Calculated properties

Task: estimate the HSE06 result for an O vacancy with added 2 H near the interface of HfO2/SiO2 on Si(001) (model 2) (depth 0.0 Å in the Si, upper (001) face against SiO2, interface 1) (remark: one site in one model; one charge is only metastable; this method missed its lab check).
Answer: (+2/0) charge transition level above the Si VBM -0.38 eV and (+1/0) charge transition level above the Si VBM -1.27 eV

Q: What does r²SCAN give for Ni migration by the vacancy mechanism in TiSi (Pnma) (on Ti's site, paired with a vacancy of Ti, axes b < c < a)?
A: The q_Bader(Ni) at the transition state is -0.10 e, the local magnetic moment on Ni in the transition state is 0 μB, the relaxation volume at the saddle point is -0.3 Å3, the shortest Ni-Si interatomic distance at the saddle point is 2.45 Å and the shortest Ni-Ti interatomic distance at the saddle point is 3.19 Å.

Q: What does LAK on r2SCAN+rVV10 geometries give for WSe2 (2H polytype, P63/mmc) containing 6.7×10²⁰ Sb atoms per cm³ on 2.08% of its Se lattice sites (layered bulk, neutral dopants in a periodic supercell, undoped r2SCAN+rVV10 lattice parameters, without SOC) (remark: not checked against measurements)?
A: The v_doped/v_undoped (band velocity at the Fermi surface, supercell folding corrected) is 0.91, the spectral weight retained by the unfolded band at EF is 77 %, the contribution of antimony orbitals to the band on the Fermi surface (FS) is 6.9 % and the projection of the pristine host band onto the atom the dopant replaces, at the Fermi surface is 0.5 %.

Q: What does PBEsol ΔSCF on r2SCAN+rVV10 geometries give for an N atom (bonded to 2 C and Si, and to Ga of the surface) of intact adsorbed SiH(NMe2)3 on clean (110)-oriented GaAs surface (θ = 0.74 nm⁻²) (remark: its lab check passed, but had no case like this)?
A: The N 1s core-level binding energy (CLBE, from the surface's pre-adsorption vacuum level, aligned to one measured peak) is 404.42 eV.

Task: estimate the r²SCAN result for substitutional Hg on the Ge site in argutite (germanium oxide) (minimum-energy configuration at every charge state) (remark: the supercell may bias an open shell's anisotropy; not checked against measurements).
Answer: dE_f/dε for biaxial strain in the (001) plane, tension positive, q = 0 -167 meV/% and dE_f/dε (uniaxial stress ∥ [100], tensile ε > 0, q = 0) -44 meV/%

Q: What does HISS give for Ge on Ga's site with added H near the interface of Si3N4 on the polar faces of GaN (interface 1 (Si3N4 on Ga-polar GaN(0001)), 3.2 Å into the GaN) (remark: one site in one model; the passivant doesn't stay bonded at the defect; the same calculation in HSE06 missed its lab check)?
A: The ε(+2/0) − E_VBM, GaN is 3.07 eV.

Q: What does r2SCAN-D4//ωB97X-D3(BJ) give for the pre-reaction complex of the gas-phase protolysis Sc(NH2)Cl2 + NH3 → Sc(NH2)2Cl + HCl (S = 0) (remark: not checked against measurements)?
A: The relative enthalpy ΔH at 298 K (isolated reactants taken as zero) is -132.7 kJ/mol.

Task: estimate the CCSD(T)//ωB97X-D3(BJ) result for the gas-phase dissociative electron attachment e⁻ + Nb(O)HEt2 → Nb(O)Et2 + H⁻ (remark: not checked against measurements; some of this molecule's thresholds have a large triples correction).
Answer: Eth (thermochemical, 0 K) 2.36 eV

Task: estimate the PBEsol result for the band of the symmetric Ru-C stretch of CH3 bonded to three Ru (one mode per cell) at the reacting site before the step Me* → CH2* + H* (earlier: Me is adsorbed alone) on pristine Ru(0001) (1.0 nm² supercell) (remark: not checked against measurements).
Answer: IR intensity per cell with the field normal to the surface 0.0 km/mol

Task: estimate the r2SCAN molecular dynamics result for the recoil ejection of HfCl from the surface of reconstruction of clean monoclinic HfO2(001) in which 2 Cl were then put in place of O at 2.8 per nm² (HfCl (bridging ligands included) given a 17.78 eV kick normal to and out of the surface, 4 Hf-O, 1 Hf-Cl and 1 Cl-Hf bonds to the surface, Hf lying 3.39 Å below the top atom, 1.06 nm² lateral cell, 0 K, one MD run, desorbing fragment = kicked atoms with retained ligands, minus any that broke loose) (remark: may be off, as the trajectory didn't conserve energy well).
Answer: kinetic energy associated with the fragment's normal velocity at 141.91 fs 2.80 eV, kinetic energy associated with the fragment's normal velocity at 174.72 fs 2.76 eV, kinetic energy associated with the fragment's normal velocity at 204.72 fs 2.97 eV, kinetic energy associated with the fragment's normal velocity at 237.72 fs 2.85 eV, kinetic energy associated with the fragment's normal velocity at 267.72 fs 2.41 eV and kinetic energy associated with the fragment's normal velocity at 305.36 fs 1.49 eV

Task: estimate the r²SCAN result for Sn substituting for Rh at the Σ5 (310)[001] symmetric tilt grain boundary in RhAl with the CsCl structure (solute concentration at the boundary of 1 atom/0.84 nm²) (remark: not checked against measurements).
Answer: free-surface minus interface segregation energy per solute atom (Rice-Wang, negative = embrittling), with the most stable site on either fracture surface -2.97 eV, segregation-induced change in ideal work of fracture per unit area, solute at its most stable site on either fracture surface -0.57 J/m^2 and free-surface segregation energy ΔE_seg^FS in RhAl, relative to the solute on a substitutional bulk site, for the most stable site on either fracture surface (negative = segregation favored) -5.93 eV

Task: estimate the r2SCAN with semicore states result for a Zn atom (bonded to 4 O at 1.96 to 2.03 Å) in amorphous Ga-Zn mixed oxide with a molar Ga-to-Zn ratio of 1:2 (no defects, quench #4) (remark: such values missed their lab check; a learned potential made the glass).
Answer: ⁶⁷Zn NQCC (C_Q) -13.7 MHz